First-principles data

## BHN(CH3)2* → BN(CH3)2* + H* on Mo(321)
harmonic transition-state theory on optB88-vdW//rev-vdW-DF2 results
remark: the same calculation in rev-vdW-DF2 missed its lab check on barriers
200 °C forward rate constant, log10(k/s⁻¹): 11.6
300 °C forward rate constant, log10(k/s⁻¹): 11.8
400 °C forward rate constant, log10(k/s⁻¹): 12.0
log10 of the reverse reaction rate per site in s⁻¹ at unit coverages and 300 °C: 7.9

## the reaction Al(C2H5)3F* → Al(C2H5)3* + F* on Al/Rh-terminated RhAl(110)
harmonic transition-state theory on r²SCAN+rVV10//rev-vdW-DF2 results
remark: the same calculation in rev-vdW-DF2 missed its lab check on barriers; a bond is so stretched that an adsorbate may be little more than its pieces
200 °C forward rate constant, log10(k/s⁻¹): 7.1
300 °C forward rate constant, log10(k/s⁻¹): 8.1
400 °C forward rate constant, log10(k/s⁻¹): 8.8

## reaction RuCp2* + O* → Ru(Cp)* + cyclo[CH(O)CHCHCHCH]* on Ru(10-11)
harmonic transition-state theory on optB88-vdW//rev-vdW-DF2 results
remark: the same calculation in rev-vdW-DF2 missed its lab check on barriers; the path may rise further; only an estimate, as no saddle converged
log10 of the forward rate coefficient in s⁻¹ per surface site at 200 °C, for unit coverages of the reactants: -0.5
log10 of the forward rate coefficient in s⁻¹ per surface site at 300 °C, for unit coverages of the reactants: 1.7
log10 of the forward rate coefficient in s⁻¹ per surface site at 400 °C, for unit coverages of the reactants: 3.3
log10 of the reverse reaction rate per site in s⁻¹ at unit coverages and 300 °C: -13.6

## the reaction Rh(EtCp)(cod)* → Rh(cyclo[C(CHCH3)CHCHCHCH])(cod)* + H* on Rh(111), cod: 1,5-cyclooctadiene
harmonic transition-state theory on rev-vdW-DF2 results
remark: this method missed its lab check on barriers
200 °C forward rate constant, log10(k/s⁻¹): 10.4
300 °C forward rate constant, log10(k/s⁻¹): 10.8
400 °C forward rate constant, log10(k/s⁻¹): 11.1
log10 of the reverse reaction rate per site in s⁻¹ at unit coverages and 300 °C: -5.6
log10 of the reactive sticking coefficient at 300 °C: 0.0

## dissociation of adsorbed SiBr2I into adsorbed SiBrI and adsorbed Br on the Si-terminated (021) surface of C49-TiSi2 (indexed with a < c < b)
harmonic transition-state theory on optB88-vdW//rev-vdW-DF2 results
remark: the same calculation in rev-vdW-DF2 missed its lab check on barriers; the surface itself rearranges; a bond is so stretched that an adsorbate may be little more than its pieces; the barrier may be far too high, as the path may not begin at the reactant's lowest pose
200 °C forward rate constant, log10(k/s⁻¹): 6.9
300 °C forward rate constant, log10(k/s⁻¹): 8.0
400 °C forward rate constant, log10(k/s⁻¹): 8.8

## reaction cod* → cyclo[CCH2CH2CHCHCH2CH2CH]* + H* on Ir(211), cod: 1,5-cyclooctadiene
harmonic transition-state theory on optB88-vdW//rev-vdW-DF2 results
remark: the same calculation in rev-vdW-DF2 missed its lab check on barriers
200 °C forward rate constant, log10(k/s⁻¹): 7.8
300 °C forward rate constant, log10(k/s⁻¹): 8.7
400 °C forward rate constant, log10(k/s⁻¹): 9.2
log10 of the reverse reaction rate per site in s⁻¹ at unit coverages and 300 °C: 5.1
log10 of the reactive sticking coefficient at 300 °C: 0.0